Pb2Ge3C5 in C2; GGA-PBEsol; direction-averaged hole mass mh (harmonic mean) 0.275 mₑ
InGa3Al2N6 in R3, (0001) biaxial strain, ε = -1.5%; HSE06@PBE; theoretical energy band gap 3.43 eV
Zr4HfO10 in R-3m, (0001) biaxial strain, ε = -1%; HSEsol; theoretical energy band gap 5.03 eV
manganese aluminate spinel in Fd-3m; r²SCAN; average electron effective mass 0.38 mₑ
Pb2SSe in R-3m, -1.5% uniaxial strain along [1-100]; PET-MAD-S 1.6 (machine-learned potential); wavenumber of the lowest-lying optical phonon at the Brillouin zone centre (negative if imaginary) 45.73 1/cm
Ag2Bi2SO3 in Imm2; r2SCAN+D3(BJ); ρ 8.157 g/cc; average nearest-neighbour interatomic distance 2.258 angstrom; lattice parameter along the a axis 4.458 angstrom; unit-cell parameter b 5.424 angstrom; c lattice constant 12.02 angstrom; d_avg (Ag site to first-shell neighbours) 2.489 angstrom
3R-tungsten disulfide; vdW-DF-cx; G_VRH 46.33 GPa; VRH Young's modulus 111.5 GPa; elastic constant C11 248.8 GPa; elastic constant C12 54.63 GPa; elastic constant C13 15.25 GPa; vs lab value: WS2 (P63/mmc): Young's modulus = 302.4 GPa (monolayer)
Sb2S2Te in I4/mmm, 3 GPa; RPBE (remark: doubtful); DOS within ~0.2 eV of EF 0.119 states/eV per atom
Pt2SSe3 in P21/m; vdW-DF-cx (remark: doubtful: it relaxed to a cell whose proportions differ from the given one's by over 8%); DOS within ~0.4 eV of EF 0.202 states/eV per atom
hafnium titanate (HfTiO4) in I-4m2; PBE+U; cell volume per atom 13.2 A^3/atom
NiAuSn8 in C222, +3% uniaxial strain along [001]; GGA-PBE (remark: doubtful); ΔE vs. the undeformed cell 5.901 meV/atom
CsAgF2 in P4/mmm; PET-MAD-S 1.6 (machine-learned potential); cell volume per atom 21.2 A^3/atom
Ta2MoVC4 in R-3m; PET-OMAD-S (machine-learned potential); cell volume per atom 10.2 A^3/atom
Sn5S3Te2 in I4/mmm; GGA-PBE; E_form -0.31 eV/atom
Be3CoO4 in I-42m; GGA-PBE; theoretical energy band gap 0.76 eV
InP2N3 in P6/mmm; LDA; cell volume per atom 12.6 A^3/atom